Simulation summary

Na3HoCl6 [P21/c, monoclinic]; r2SCAN+rVV10; Bader partial charge averaged over Na sites: 0.89 e; Bader partial charge averaged over Ho sites: 2.13 e; Bader partial charge averaged over Cl sites: -0.80 e
Fe(CO3)(O2) [P1, triclinic]; r2SCAN+U+rVV10; Bader partial charge averaged over Fe sites: 1.91 e; Bader partial charge averaged over C sites: 2.38 e; Bader partial charge averaged over O sites: -0.86 e
LiPmSe2 [R-3m, rhombohedral]; r2SCAN; Bader partial charge averaged over Li sites: 0.91 e; Bader partial charge averaged over Pm sites: 1.87 e; Bader partial charge averaged over Se sites: -1.39 e
Li2Ac3OsO9 [P-3m1, trigonal]; r2SCAN; Bader partial charge averaged over Li sites: 0.89 e; Bader partial charge averaged over Ac sites: 2.27 e; Bader partial charge averaged over Os sites: 2.66 e; Bader partial charge averaged over O sites: -1.25 e